1. HfTiSe2Te2 (space group P3m1), +2% equibiaxial strain in (0001): r2SCAN near-Fermi-level density of states (DOS, window half-width ≈ 0.2 eV) 0.234 states/eV per atom
2. SnFBr (space group P4/nmm): r2SCAN mean atomic volume 22.0 Å³/atom
3. Zr-Nb-V compound ZrNbV4 (space group F-43m), -1% strain applied along the [111] axis: r2SCAN unit-cell parameter a 7.227 Å, ρ 6.828 g/cm3, mean nearest-neighbour (NN) spacing 2.682 Å, minimum distance from V to its nearest neighbors 2.535 Å, longest V bond length in the first coordination shell 2.572 Å, average transverse strain 0.515 %
4. KNa4CuO2Se (space group P4/mmm), +1.5% strain applied along the [001] axis: PBEsol mean atomic volume 20.8 Å³/atom
5. lead germanide PbGe2 (space group P-3m1): PBEsol calculated bandgap 0.00 eV
6. Ga3AlAs3Sb (space group R3m): revTPSS (remark: doubtful: the gap is so narrow that the bands may be crossed or inverted) calculated bandgap 0.07 eV
7. CsLi2P (space group R-3m): PBEsol m_h* (harmonic average over directions) 0.446 m₀, G_VRH 14.77 GPa, Young's modulus E in the Hill approximation 36.36 GPa, elastic constant C11 71.57 GPa, elastic constant C12 11.19 GPa
8. Sc-Al compound Sc2Al3 (space group P4/m): HSE06 mean atomic volume 18.8 Å³/atom
9. zinc manganese phosphide ZnMnP (space group P4/nmm): MACE-MPA-0 (machine-learned potential) (remark: without LO-TO splitting) maximum zone-center phonon frequency (no LO-TO splitting) 306 cm-1
10. Al2B3As3Sb2 (space group Imm2): r2SCAN lowest optical phonon frequency at Γ (imaginary shown as negative) 60.66 cm-1
11. TiMoSi2C4 (space group P3m1), at 16 GPa: r2SCAN unit-cell parameter a 3.093 Å, c-axis length 10.54 Å, ρ 4.716 g/cm3, mean nearest-neighbour (NN) spacing 1.884 Å, minimum distance from Ti to its nearest neighbors 1.928 Å, longest Ti bond length in the first coordination shell 2.074 Å
12. Y-Pt-Zn compound Y3Pt2Zn (space group P4/mmm): r2SCAN (remark: without LO-TO splitting) maximum zone-center phonon frequency (no LO-TO splitting) 194 cm-1
13. Sr-Au compound Sr2Au (space group Cmce), keeping the Ba2Au lattice: r2SCAN (remark: without LO-TO splitting) maximum zone-center phonon frequency (no LO-TO splitting) 97 cm-1
14. lanthanum iron germanide LaFe2Ge2 (space group I4/mmm): MACE-MPA-0 (machine-learned potential) (remark: without LO-TO splitting) maximum zone-center phonon frequency (no LO-TO splitting) 251 cm-1
15. ZrAuGa (space group F-43m): PET-OMat-S (machine-learned potential) mean atomic volume 20.9 Å³/atom
16. aluminum indium gallium nitride AlIn6GaN8 (space group P3m1): PET-OMAD-S (machine-learned potential) lowest optical phonon frequency at Γ (imaginary shown as negative) 37.02 cm-1, isotropic average of the lattice thermal conductivity tensor at 300 K 43.33 W/m·K, in-plane (⊥ c) lattice thermal conductivity at 300 K 50.78 W/m·K, κ_ph ∥ c at 300 K 28.43 W/m·K, direction-averaged lattice contribution to the thermal conductivity at 300 K with every element isotopically pure 43.81 W/m·K
17. 1T-niobium diselenide (space group P-3m1): LDA (remark: without LO-TO splitting) maximum zone-center phonon frequency (no LO-TO splitting) 314 cm-1
18. Ta-In compound Ta3In (space group Pm-3n): LDA mean atomic volume 17.7 Å³/atom
19. magnesium cadmium mercury sulfide Mg2CdHg4S7 (space group R3m), +1% equibiaxial strain in (0001): r2SCAN (remark: without LO-TO splitting) maximum zone-center phonon frequency (no LO-TO splitting) 376 cm-1
20. LaTiIr2Ga (space group I-4m2): HSE06 (remark: without LO-TO splitting) maximum zone-center phonon frequency (no LO-TO splitting) 271 cm-1
21. In3Al2P2As3 (space group Imm2), +4.5% shear strain between [100] and [001]: LAK calculated lowest direct band-gap energy E_dir 1.525 eV
22. La4Cu4O4SSe3 (space group P4mm): PBEsol mean atomic volume 17.1 Å³/atom
23. K2HgBrCl3 (space group Cm): r2SCAN highest Gamma-point phonon wavenumber of the calculated cell 252.4 cm-1
24. Zr-Zn compound Zr2Zn (space group C2/m): MS-PBEl calculated bandgap 0.00 eV